Computed values

| compound | space group | system | functional | result |
|---|---|---|---|---|
| Hg₃Cd₂S₃Se₂ | Imm2 | (001) in-plane biaxial strain of -1.2% | PET-OMat-S (machine-learned potential) | energy relative to the unstrained structure 1.095 meV/atom; ⟨σ_∥⟩ (tension positive) -0.523 GPa |
| ZnCo₂ZrHf | Imm2 | +2.25% [010] uniaxial strain | MACE-MPA-0 (machine-learned potential) | energy relative to the unstrained structure 3.516 meV/atom; uniaxial stress (+ tensile, − compressive) 3.103 GPa |
| CdCa₃O₄ | Pmmm | (001) in-plane biaxial strain of -1% | PET-OMAD-S+D3(BJ) (machine-learned potential) | energy relative to the unstrained structure 2.032 meV/atom; ⟨σ_∥⟩ (tension positive) -2.519 GPa |
| InTl₂KBr₄ | P2/m | (100)-plane biaxial strain: -2.4%, cell clamped out of plane | PET-OMat-S (machine-learned potential) | energy relative to the unstrained structure 4.862 meV/atom; ⟨σ_∥⟩ (tension positive) -0.897 GPa |
| CdAg₂SiSeTe₃ | Cm | (100) in-plane biaxial strain of -3.6% | DFT-r2SCAN | energy relative to the unstrained structure 17.16 meV/atom; ⟨σ_∥⟩ (tension positive) -2.473 GPa |
| Ga₂InN₃ | P3m1 | (0001) in-plane biaxial strain of -1.2% | PBEsol+D3(BJ) | energy relative to the unstrained structure 3.920 meV/atom; ⟨σ_∥⟩ (tension positive) -4.242 GPa |
| Al₅Ni₂IrRu₂ | P4mm | uniaxial strain ∥ [100]: +3%, transverse dimensions constant | PET-OMat-S (machine-learned potential) | energy relative to the unstrained structure 9.623 meV/atom; uniaxial stress (+ tensile, − compressive) 7.637 GPa |
| Sn2Ge5Si | P3m1 | +3% uniaxial strain along [0001] | PET-OMat-S (machine-learned potential) | energy relative to the unstrained structure 7.565 meV/atom; uniaxial stress (+ tensile, − compressive) 3.003 GPa |